DFT results

| compound | symmetry | case | functional | remark | result |
|---|---|---|---|---|---|
| CuN2Ti3 | P6_3/mmc | at the lattice parameters of Ti3ZnN2 | SG4 | - | density of states within about 0.4 eV of the Fermi level 0.653 states/eV per atom |
| ordered RbMgP0.5Sb0.5 | P4mm | - | BLYP | doubtful | mean electronic relative permittivity 7.159; long-wavelength refractive index (mean over directions) 2.676 |
| AlAsIn3NP2 | Pm | - | TPSS | doubtful: it includes the strain energy of another functional's geometry | formation energy -0.12 eV per atom |
| Co2FePd5 | I4/mmm | - | PBEsol | - | volume 13.4 Å³ per atom |
| silver hexafluorotantalate | P4_2/mcm | - | HISS+SOC | - | calculated smallest direct gap 6.315 eV |
| Br5Fr2P | I4mm | - | LDA+SOC | doubtful: it includes the strain energy of another functional's geometry | formation energy -1.29 eV per atom |
| BaLiN | P4_2/mmc | - | r2SCAN | - | density 4.263 g/cm³; mean distance to the nearest neighbour 2.261 Å; lattice constant a 4.010 Å; lattice constant c 7.669 Å; mean distance from the Ba site to its 4 nearest neighbours 2.774 Å |
| In2Nb | P4/mmm | - | HSE06 | - | volume 21.5 Å³ per atom |